{"formula": "Rh", "sg": "Fm-3m", "case": "cleavage through a sheet of La on Rh sites in the (111) plane, 4.0 La per nm² or 1 per 4 primitive cells of the plane, neutral cell, cut between atomic planes 2.19 Å apart", "xc": "PBEsol on rescaled r2SCAN geometries", "remark": "not checked against measurements; may be of another magnetic state", "change in the rigid work of separation per La atom (from the pure crystal's) [eV]": -1.66, "peak traction (in rigid separation, estimated at r2SCAN's peak opening) [GPa]": 27.0, "relative change in the peak traction (from the pure crystal's, estimated at r2SCAN's peak opening) [%]": -28.7}